Simulation summary

- wurtzite AlN [P63mc], C on Al's site: DFT-HSE06 nearest-neighbour C–N distance, charge state +1 1.56 Å, carbon displacement from the lattice site in the +1 charge state 0.02 Å, nearest-neighbour C–N distance, charge state -1 1.56 Å, carbon displacement from the lattice site in the -1 charge state 0.98 Å